Computed values

When acetic acid adsorbed on bare amorphous HfO2 (molecular adsorption, coverage 0.84 nm⁻²) is calculated with HSE06-D3//r2SCAN+rVV10 (remark: not checked against measurements; one small patch, and a learned potential made the glass; at best metastable, as a reacted form is lower in r2SCAN+rVV10), the adsorption energy, negative when adsorption is favourable is -1.89 eV.
We ran vdW-DF2 on Ta(NtBu)(NEt2)3 adsorbed on bare Pd(111) (molecular adsorption, coverage 0.61 nm⁻²) (remark: the same calculation in r2SCAN+rVV10 missed its lab check) and found that its adsorption energy, negative when adsorption is favourable is -0.98 eV.
We ran rev-vdW-DF2 on Si2Cl6 adsorbed on Si-terminated CoSi2(111) precovered with 3.4 (Cp) per nm² (1.49 nm² cell) (remark: this method missed its lab check on clean surfaces; the search may have missed a lower arrangement of the layer) and found that its surface binding energy of the adsorbate, Eb (negative if bound) is -0.55 eV.
We ran rev-vdW-DF2 on CH3 adsorbed on Si-terminated tetragonal WSi2(112) precovered with 4.8 CH3 per nm² (simulation cell of 1.24 nm² in the surface plane) (remark: this method missed its lab check on clean surfaces) and found that its surface binding energy of the adsorbate, Eb (negative if bound) is -1.56 eV and its change in E_ads with respect to the pristine surface (positive = less strongly bound) is 1.34 eV.
When C2H4 adsorbate on a substrate-free WSe2 monolayer (molecular adsorption, coverage 0.66 nm⁻²) is calculated with HSE06-D3//r2SCAN+rVV10 (remark: not checked against measurements), the adsorption energy, negative when adsorption is favourable is -0.30 eV.
We ran optB88-vdW//rev-vdW-DF2 on Ru(dmpd)2 adsorbed on Ru(10-15) precovered with 5.9 NH per nm² (1.69 nm² cell, dmpd: 2,4-dimethylpentadienyl) (remark: the same calculation in rev-vdW-DF2 missed its lab check on clean surfaces; the layer rearranges into a higher form than its reference, and a lower one may exist; the search may have missed a lower arrangement of the layer) and found that its surface binding energy of the adsorbate, Eb (negative if bound) is -1.72 eV.
We ran ωB97M-V//r2SCAN+rVV10 on pyridine adsorbed on clean GaSb(110) (molecular adsorption, coverage 0.63 nm⁻²) (remark: the same calculation in r2SCAN+rVV10 missed its lab check) and found that its adsorption energy, negative when adsorption is favourable is -1.39 eV.
We ran RPBE-D3//r2SCAN+rVV10 on NF3 on hydroxylated wz-ZnO(0001) with 5.6 nm⁻² bridging OH (molecular adsorption, coverage 0.92 nm⁻²) (remark: not checked against measurements; the slab has an unscreened polarization field; at best metastable, as a reacted form is lower in r2SCAN+rVV10) and found that its adsorption energy, negative when adsorption is favourable is -0.15 eV.
We ran HSE06-D3//r2SCAN+rVV10 on EtSH adsorbed on hydroxylated monoclinic ZrO2(001), with 7.5 bridging OH per nm² (molecular adsorption, coverage 0.93 nm⁻²) (remark: not checked against measurements) and found that its adsorption energy, negative when adsorption is favourable is -0.94 eV.
When SiH2Cl2 adsorbed on Si-terminated PtSi(011) (axes b < a < c) precovered with 4.4 PF3 per nm² (simulation cell of 1.58 nm² in the surface plane) is calculated with r2SCAN+rVV10//rev-vdW-DF2 (remark: the same calculation in rev-vdW-DF2 missed its lab check on clean surfaces; the layer has a lower arrangement that the search missed; the search may have missed a lower arrangement of the layer), the surface binding energy of the adsorbate, Eb (negative if bound) is -0.29 eV and the change in E_ads with respect to the pristine surface (positive = less strongly bound) is 0.12 eV.
We ran optB88-vdW//rev-vdW-DF2 on Ni(CH2CHCH2)2 adsorbed on Ni-terminated δ-Ni2Si(100) (axes b < a < c) precovered with 2.9 N(CH3)2 per nm² (simulation cell of 1.05 nm² in the surface plane) (remark: the same calculation in rev-vdW-DF2 missed its lab check on clean surfaces; the layer rearranges into a higher form than its reference, and a lower one may exist; an adsorbed state may be short-lived) and found that its surface binding energy of the adsorbate, Eb (negative if bound) is -1.38 eV.
When N2H4 on Ir(111) at an initial Cp coverage of 1.9 nm⁻² (simulation cell of 1.61 nm² in the surface plane) is calculated with r2SCAN+rVV10//rev-vdW-DF2 (remark: the same calculation in rev-vdW-DF2 missed its lab check on clean surfaces; the layer has a lower arrangement that the search missed), the surface binding energy of the adsorbate, Eb (negative if bound) is -1.60 eV.
We ran rev-vdW-DF2 on SiH4 adsorbed on Si-terminated tetragonal MoSi2(112) precovered with 3.6 (Cp) per nm² (simulation cell of 1.65 nm² in the surface plane) (remark: this method missed its lab check on clean surfaces; the search may have missed a lower arrangement of the layer) and found that its surface binding energy of the adsorbate, Eb (negative if bound) is -0.21 eV.
When SiH2Cl2* on Co/Si-terminated CoSi(100) with Si* preadsorbed at 13.7 nm⁻² (simulation cell of 1.17 nm² in the surface plane) is calculated with rev-vdW-DF2 (remark: this method missed its lab check on clean surfaces), the surface binding energy of the adsorbate, Eb (negative if bound) is -0.41 eV.
When Zn(C2H5)2 adsorbed on the (110) face of molybdenum with an existing adlayer of 2.3 acac/nm² (1.75 nm² cell, acac: acetylacetonate) is calculated with RPBE//rev-vdW-DF2 (remark: the same calculation in rev-vdW-DF2 missed its lab check on clean surfaces; it may split as it lands; the layer has a lower arrangement that the search missed), the surface binding energy of the adsorbate, Eb (negative if bound) is 0.77 eV.
We ran HSE06-D3//r2SCAN+rVV10 on Ti(NMe2)4 adsorbed on Ge(100)-(2×1), with one OH and one H on each dimer, and every OH on the same side of the row (molecular adsorption, coverage 0.78 nm⁻²) (remark: not checked against measurements; at best metastable, as a reacted form is lower in r2SCAN+rVV10) and found that its adsorption energy, negative when adsorption is favourable is -0.94 eV.
When SiH(NMe2)3 adsorbed on hydroxylated β-Ga2O3(010), with 5.8 terminal OH and 5.8 bridging OH per nm² (molecular adsorption, coverage 0.73 nm⁻²) is calculated with r2SCAN+rVV10 (remark: not checked against measurements), the adsorption energy, negative when adsorption is favourable is -0.99 eV.
We ran HSE06-D3//r2SCAN+rVV10 on InMe3 adsorbed on hydroxylated α-Al2O3(1-102), with 4.1 terminal OH and 4.1 bridging OH per nm² (molecular adsorption, coverage 0.82 nm⁻²) (remark: not checked against measurements) and found that its adsorption energy, negative when adsorption is favourable is -1.40 eV.
When CH3CHCH2(ads) on NiAl(100) with Al termination is calculated with rev-vdW-DF2 (remark: this method missed its lab check), the surface binding energy of the adsorbate, Eb (negative if bound) is -1.70 eV and the formation energy ΔEf with respect to gaseous CH4 and H2 is 1.13 eV.
When C2H2* on Al/Ir-terminated IrAl(110) precovered with 15.6 Al*/nm² (simulation cell of 1.02 nm² in the surface plane) is calculated with RPBE//rev-vdW-DF2 (remark: the same calculation in rev-vdW-DF2 missed its lab check on clean surfaces), the surface binding energy of the adsorbate, Eb (negative if bound) is -1.40 eV and the change in E_ads with respect to the pristine surface (positive = less strongly bound) is 0.68 eV.
When Ta(NtBu)(NEt2)3 adsorbed on bare Si0.5Ge0.5(100), with buckled dimers (p(2×2)) (molecular adsorption, coverage 0.41 nm⁻²) is calculated with rev-vdW-DF2//r2SCAN+rVV10 (remark: the same calculation in r2SCAN+rVV10 missed its lab check; partly dissociated, with a bond stretched by over 18%; one random arrangement of the alloy), the adsorption energy, negative when adsorption is favourable is -2.19 eV.
We ran r2SCAN+rVV10//rev-vdW-DF2 on HF adsorbed on Al/Cu-terminated η2-CuAl(001) (axes b < c < a) (remark: the same calculation in rev-vdW-DF2 missed its lab check) and found that its surface binding energy of the adsorbate, Eb (negative if bound) is -0.51 eV.
We ran ωB97M-V//r2SCAN+rVV10 on dicobalt hexacarbonyl tert-butylacetylene adsorbed on hydroxylated hexagonal La2O3(0001), with 10.0 OH per nm² (molecular adsorption, coverage 0.83 nm⁻²) (remark: not checked against measurements; one of several forms of this termination; the surface is metastable, as it has a lower form; a bond of the surface opens) and found that its adsorption energy, negative when adsorption is favourable is -1.51 eV.
When SiH3N(CH3)2 on Si-terminated TaSi2(10-12) with 7.9 preadsorbed CH3 per nm² (simulation cell of 1.53 nm² in the surface plane) is calculated with optB88-vdW//rev-vdW-DF2 (remark: the same calculation in rev-vdW-DF2 missed its lab check on clean surfaces; the surface itself rearranges; an adsorbed state may be short-lived; it may split as it lands; the layer has a lower arrangement that the search missed), the surface binding energy of the adsorbate, Eb (negative if bound) is -0.62 eV.
When ZrCl4 on clean Si(111)-(2×2) with adatoms and rest atoms (molecular adsorption, coverage 0.65 nm⁻²) is calculated with RPBE-D3//r2SCAN+rVV10 (remark: the same calculation in r2SCAN+rVV10 missed its lab check; partly dissociated, with a bond stretched by over 18%; at best metastable, as a reacted form is lower in r2SCAN+rVV10), the adsorption energy, negative when adsorption is favourable is -1.10 eV.
When adsorbed SiH2Cl2 on Si-terminated Mo3Si(110) carrying 5.9 pre-adsorbed I per nm² (simulation cell of 1.35 nm² in the surface plane) is calculated with r2SCAN+rVV10//rev-vdW-DF2 (remark: the same calculation in rev-vdW-DF2 missed its lab check on clean surfaces; an adsorbed state may be short-lived), the surface binding energy of the adsorbate, Eb (negative if bound) is -0.29 eV.
When CH3CCH(ads) on RuAl(110) with Al/Ru termination is calculated with optB88-vdW//rev-vdW-DF2 (remark: the same calculation in rev-vdW-DF2 missed its lab check), the surface binding energy of the adsorbate, Eb (negative if bound) is -2.90 eV and the formation energy ΔEf with respect to gaseous CH4 and H2 is 1.86 eV.
When NH2 adsorbate on bixbyite Y2O3(111) bearing 9.3 F per nm² from fluorination (molecular adsorption, coverage 0.52 nm⁻²) is calculated with rev-vdW-DF2//r2SCAN+rVV10 (remark: not checked against measurements; one of several forms of this termination), the adsorption energy, negative when adsorption is favourable is -0.81 eV.
We ran ωB97M-V//r2SCAN+rVV10 on ZnEt2 adsorbed on bare InAs(110) (coverage 0.64 per nm², intact) (remark: the same calculation in r2SCAN+rVV10 missed its lab check) and found that its adsorption energy, negative when adsorption is favourable is -1.02 eV.
We ran RPBE//rev-vdW-DF2 on AlH3(N(CH3)3) adsorbed on Al-terminated θ-CuAl2(001) precovered with 1.1 hfac per nm² (1.83 nm² cell, hfac: hexafluoroacetylacetonate) (remark: the same calculation in rev-vdW-DF2 missed its lab check on clean surfaces) and found that its surface binding energy of the adsorbate, Eb (negative if bound) is -1.01 eV.
When adsorbed AlI3 on Al-terminated Al3Ti(110) carrying 6.4 pre-adsorbed I per nm² (simulation cell of 1.4 nm² in the surface plane) is calculated with rev-vdW-DF2 (remark: this method missed its lab check on clean surfaces; the layer rearranges into a higher form than its reference, and a lower one may exist; an adsorbed state may be short-lived; it may split as it lands; the layer has a lower arrangement that the search missed), the surface binding energy of the adsorbate, Eb (negative if bound) is 0.60 eV and the change in E_ads with respect to the pristine surface (positive = less strongly bound) is 3.03 eV.
We ran rev-vdW-DF2//r2SCAN+rVV10 on MgCp2 adsorbed on chlorinated rutile TiO2(110), with 2.6 terminal Cl and 2.6 bridging Cl per nm² (molecular adsorption, coverage 0.87 nm⁻²) (remark: not checked against measurements; depends on the slab's thickness) and found that its adsorption energy, negative when adsorption is favourable is -0.82 eV.